Computed values

According to HSE, tetragonal Ca₂ScTaO₆ in P4/mmm has a formation energy per atom of -3.2 eV/atom.
At the HSE12s+SOC level, W2MoSiC4 in P3m1 shows a density of electronic states g(E) within roughly 0.2 eV on either side of the Fermi level of 0.348 states/eV per atom.